* silver(I) fluoride (Pm-3m, #221): r2SCAN with spin–orbit coupling (remark: The undoped crystal's own electrons and holes change the coefficient by 10 μV/K or more up to 10²¹ per cm³ at 300 K, up to 10²¹ at 600 K and up to 10²¹ at 900 K, and the second set's often at heavier doping and lower temperature too. Those values, of which some even have their sign reversed, hang on the overlap, and on giving electrons and holes the same relaxation time. r2SCAN can close a real gap. HSE06 gives these bands a gap of 1.18 eV) undoped electrical conductivity over relaxation time at 300 K 4.7 ×10¹⁸ per Ω m s, undoped electrical conductivity over relaxation time at 600 K 9.1 ×10¹⁸ per Ω m s, undoped electrical conductivity over relaxation time at 900 K 15 ×10¹⁸ per Ω m s
* In2SiTe6 (C2/c, #15): HSE06 with spin–orbit coupling undoped electrical conductivity over relaxation time at 600 K 9.8e-05 ×10¹⁸ per Ω m s, undoped electrical conductivity over relaxation time at 900 K 0.0078 ×10¹⁸ per Ω m s
* Sb2OSe2 (C2/m, #12): r2SCAN with spin–orbit coupling (remark: The undoped crystal's own electrons and holes change the coefficient by 10 μV/K or more up to 10¹⁹ per cm³ at 900 K, and the second set's often at heavier doping and lower temperature too. Those values, of which some even have their sign reversed, hang on the gap, and on giving electrons and holes the same relaxation time. r2SCAN usually makes a gap too narrow. HSE06 gives these bands a gap of 1.35 eV) undoped electrical conductivity over relaxation time at 600 K 0.00087 ×10¹⁸ per Ω m s, undoped electrical conductivity over relaxation time at 900 K 0.045 ×10¹⁸ per Ω m s
* Sr2MgP2 (Cmc21): r2SCAN with spin–orbit coupling intrinsic σ/τ along the a axis at 900 K 0.00046 ×10¹⁸ per Ω m s, σ_bb/τ at zero doping and T = 900 K 0.00012 ×10¹⁸ per Ω m s, undoped electrical conductivity over relaxation time along the c axis at 900 K 0.00014 ×10¹⁸ per Ω m s
* InAlSb2 (R3m, #160): HSE06 with spin–orbit coupling intrinsic σ/τ along the a axis at 600 K 0.00041 ×10¹⁸ per Ω m s, intrinsic σ/τ along the a axis at 900 K 0.018 ×10¹⁸ per Ω m s, undoped electrical conductivity over relaxation time along the c axis at 600 K 0.00024 ×10¹⁸ per Ω m s, undoped electrical conductivity over relaxation time along the c axis at 900 K 0.012 ×10¹⁸ per Ω m s
* Ba2SrAl2As4 (C2/m, #12): r2SCAN with spin–orbit coupling (remark: The undoped crystal's own electrons and holes change the coefficient by 10 μV/K or more up to 10¹⁸ per cm³ at 600 K and up to 10¹⁹ at 900 K, and the second set's often at heavier doping and lower temperature too. Those values, of which some even have their sign reversed, hang on the gap, and on giving electrons and holes the same relaxation time. r2SCAN usually makes a gap too narrow. HSE06 gives these bands a gap of 0.76 eV) relaxation-time-normalized conductivity at 300 K (undoped, third-highest principal value) 2.8e-05 ×10¹⁸ per Ω m s, relaxation-time-normalized conductivity at 600 K (undoped, third-highest principal value) 0.012 ×10¹⁸ per Ω m s, relaxation-time-normalized conductivity at 900 K (undoped, third-highest principal value) 0.11 ×10¹⁸ per Ω m s
* TiSnS3 (Pnma, #62): HSE06 with spin–orbit coupling undoped electrical conductivity over relaxation time at 600 K 0.0034 ×10¹⁸ per Ω m s, undoped electrical conductivity over relaxation time at 900 K 0.080 ×10¹⁸ per Ω m s
* YAsS (Pnma): r2SCAN with spin–orbit coupling (remark: The undoped crystal's own electrons and holes change the coefficient by 10 μV/K or more up to 10¹⁹ per cm³ at 300 K, up to 10¹⁹ at 600 K and up to 10²⁰ at 900 K, and the second set's often at heavier doping and lower temperature too. Those values, of which some even have their sign reversed, hang on the gap, and on giving electrons and holes the same relaxation time. r2SCAN usually makes a gap too narrow. HSE06 gives these bands a gap of 0.09 eV) undoped electrical conductivity over relaxation time along the c axis at 300 K 1.8 ×10¹⁸ per Ω m s, undoped electrical conductivity over relaxation time along the c axis at 600 K 6.6 ×10¹⁸ per Ω m s, undoped electrical conductivity over relaxation time along the c axis at 900 K 12 ×10¹⁸ per Ω m s